Computed values

* aluminium nitride, O–Ca complex (O_N–Ca_Al), charge 0, atom: Ca with 4 N at 2.18 to 2.92 Å and 1 O at 2.21 Å, part of the defect: r2SCAN Bader charge of Ca (ground state) 1.41 e
* gallium(III) nitride, vacancy–Ca complex (Vac_N–Ca_Ga), charge +2, atom: Ca with 3 N at 2.22 to 2.26 Å, part of the defect: r2SCAN (remark: the vacancy's electrons may be shared out unevenly) Bader charge of Ca (ground state) 1.43 e
* one Ca atom on free-standing monolayer 1H-TaS2 with O in place of one S of the upper face, where it lands from above: rev-vdW-DF2 Bader charge of Ca 1.51 e, Hirshfeld moment of Ca 0.00 μB, net spin moment 0.0 μB, shortest Ca-O distance 2.12 Å, shortest Ca-S distance 2.66 Å, shortest Ca-Ta distance 3.36 Å
* gold (space group No. 225), Ca replacing Au at the coherent twin interface with (111) twin plane: r2SCAN (VASP) Bader charge of Ca (on the site nearest the fault plane) 1.4 e, shortest Ca-Au distance (on the site nearest the fault plane) 2.960 Å, displacement of Ca off its site (on the site nearest the fault plane) 0.00 Å, Bader charge of Ca (far from the fault) 1.4 e, shortest Ca-Au distance (far from the fault) 2.952 Å, displacement of Ca off its site (far from the fault) 0.00 Å
* scandium trialuminide (space group No. 221), substitutional Ca on the Sc site (Ca_Sc): r2SCAN Bader charge of Ca 1.07 e, magnetic moment of Ca 0 μB, relaxation volume 8.6 Å³, shortest Ca-Al distance 2.93 Å
* excess Ca atom in non-crystalline Si2N2O, charge 0, mean over cells: r2SCAN (remark: a learned potential made the glass) Bader charge of Ca (at the transition state of migration) 1.49 e, net spin moment (at the transition state of migration) 0.0 μB, distance from Ca to its nearest atom (at the transition state of migration) 2.16 Å, strain energy of the glass (at the transition state of migration) 5.74 eV
* monoclinic HfO2 (space group P21/c), Ca on Hf's site next to a vacancy of O, charge -2, on the O site with 3 Hf at 2.04 to 2.14 Å, atom: Ca with 6 O at 2.20 to 2.46 Å, part of the defect: r2SCAN (remark: the vacancy's electrons may be shared out unevenly) Bader charge of Ca (ground state) 1.52 e